First-principles data

DFT-r2SCAN predicts that orthorhombic ZrPSe (space group Immm, No. 71) has a volume-normalized absorption cross section of a small nanosphere in water (400–700 nm) of 6.8 μm²/μm³ and a volume-normalized absorption cross section of a small nanosphere in water (700–1350 nm) of 5.8 μm²/μm³.

DFT-r2SCAN predicts that the 121Sb Mössbauer effect in monoclinic Pd8Si2Sb (space group C2/m, No. 12) has a δ_IS (Sb, rel. to InSb) of 1.23 mm/s, an eQV_zz(Sb) of 4.73 mm/s, a zz component of the Sb electric-field-gradient tensor in its principal axis system of -10.8 ×10²¹ V/m² and a η_Q(Sb) of 0.86.

r²SCAN+U predicts that Li4LaCu3F12 (space group Im-3) has a mean Bader charge on lithium atoms of 0.91 e, a mean Bader charge on lanthanum atoms of 2.37 e, a mean Bader charge on copper atoms of 1.22 e and a mean Bader charge on fluorine atoms of -0.81 e.

DFT-r2SCAN predicts that tetragonal Mn2CuGeS4 (space group I-42m, No. 121) has a Cu–S nearest-neighbor distance of 2.32 angstrom, a Ge–S nearest-neighbor distance of 2.40 angstrom and a Mn–S nearest-neighbor distance of 2.40 angstrom.

r²SCAN+rVV10 predicts that rhombohedral PaRb12O7 (space group R-3, No. 148) has a Pa–O nearest-neighbor distance of 2.22 angstrom and a Rb–O nearest-neighbor distance of 2.66 angstrom.

DFT-r2SCAN gives tetragonal TiZr2Hf (space group I-4m2, No. 119) a CIE L* of 79, a CIE 1976 a* coordinate of 2, a b* value of 2 and a chroma C* of 3.

r²SCAN+rVV10 gives hexagonal CuNiBa2Sb2 (space group P-6m2, No. 187) a Ni local moment of 0.11 μ_B.

DFT-r2SCAN gives tetragonal Ga3In4Sr (space group P4/mmm, No. 123) a Ga 4p electron count per atom (filled states) of 2.3 and a mean energy of the filled gallium 4p states measured from the Fermi level of -3.44 eV.

r²SCAN+rVV10 predicts that SbN2H6F5 (space group Pnma) has a Sb 5s electron count per atom (filled states) of 1.7, a band center ε_5s − E_VBM of occupied Sb states of -4.87 eV, a Sb 5p electron count per atom (filled states) of 1.2, a band center ε_5p − E_VBM of occupied Sb states of -3.65 eV, a N 2p electron count per atom (filled states) of 3.8 and a band center ε_2p − E_VBM of occupied N states of -7.60 eV.

DFT-r2SCAN gives monoclinic Sn5Fe3La2 (space group C2/m, No. 12) a magnetic moment per atom of 0.00 μ_B/atom.

DFT-r2SCAN gives tetragonal PtIrSc2 (space group P4/mmm, No. 123) a Sc 3d electron count per atom (filled states) of 1.8, a mean energy of the filled scandium 3d states measured from the Fermi level of -3.20 eV, an Ir 5d electron count per atom (filled states) of 8.1, a mean energy of the filled iridium 5d states measured from the Fermi level of -3.22 eV, a Pt 5d electron count per atom (filled states) of 9.0 and a mean energy of the filled platinum 5d states measured from the Fermi level of -3.89 eV.

DFT-r2SCAN predicts that KAg2ZnF5 (space group Immm) has a m_h* (∥ b) of 1.9 m_e, a m*_h,a of 12 m_e and a hole effective mass along the c axis of 20 m_e.